DFT results

crystal & space group & case & functional & remark & average volume per atom [Å3/atom] \\
\hline
Ba3SiS4O & R3m & at 1.5 GPa & PBEsol+D3 & - & 26.0 \\
ZrCoZn$_5$ & P4/mmm, #123 & - & r2SCAN meta-GGA & - & 15.6 \\
Pd$_7$Ge$_3$Si & P$\bar{6}$m2, #187 & - & HSE06 hybrid DFT & - & 15.3 \\
Ni$_2$Cu$_3$ & Immm, #71 & -1% biaxial strain parallel to (100) & r2SCAN meta-GGA & doubtful & 10.9 \\
ordered Cd$_{0.25}$Hg$_{0.75}$Te & I$\bar{4}$2m, #121 & - & r2SCAN meta-GGA & - & 35.4 \\
Pb$_7$SnS$_6$Se$_2$ & P2/m, #10 & +3% biaxial strain parallel to (100) & MACE-MPA-0 (machine-learned potential) & - & 28.7 \\
Li$_2$PtH$_6$ & Fm$\bar{3}$m, #225 & +2% uniaxial deformation along [110] & r2SCAN meta-GGA & - & 8.3 \\
Au$_3$PTe$_2$S$_2$ & Pc, #7 & - & DFT (PBEsol) & - & 25.7 \\